First-principles data

Cu(111) (clean surface), surface Cu atom (bonded to 9 Cu, and to Cl and P of the adsorbate; 0.2 Å above the adsorbate-free surface's top heavy atom) beside reacted PCl3 (split into P (on Cu) and 3 × Cl (on Cu)), adsorption density 1.14 nm⁻²
functional: r2SCAN+rVV10
remark: other products may be lower
shortest Cu–Cu bond length: 2.47 Å
Cu-Cu bond length (max): 2.70 Å
copper–chlorine bond distance to the adsorbate: 2.40 Å
copper–phosphorus bond distance to the adsorbate: 2.65 Å